Calculated properties

Compound; System; Theory; Remark; C_Q (e²qQ/h) of ¹¹⁵In [MHz]; η (EFG)
amorphous In-Zn oxide (In:Zn = 2:1); "In atom (bonded to 6 O; 3.77 Å from the defect) at interstitial H (charge -1; as H on metal; nearest metals In at 1.8 Å, In at 2.1 Å, In at 2.7 Å, Zn at 3.1 Å and Zn at 3.4 Å)"; r²SCAN; "such values missed their lab check, which had only other elements; a learned potential made the glass; usually not the lowest form at this charge"; -221; 0.77
amorphous indium gallium zinc oxide with an atomic ratio of In:Ga:Zn = 2:1:2; "In atom (neighbours O at 2.06, 2.11, 2.27 and 2.46 Å; H at 1.70 Å; nearest metal Ga at 3.28 Å; 1.7 Å from the defect) at an O vacancy holding one H (charge -1; as H on metal; the missing O was bonded to 3 In and 1 Ga; nearest metals Ga at 1.6 Å, In at 2.2 Å, In at 2.4 Å, In at 2.5 Å and Ga at 3.4 Å)"; r²SCAN; "such values missed their lab check, which had only other elements; a learned potential made the glass; it may ionize in a larger cell; metals trap two of the electrons, and in HSE06 such forms are almost never as stable as charge +1; includes a lasting rearrangement of the glass"; -501; 0.51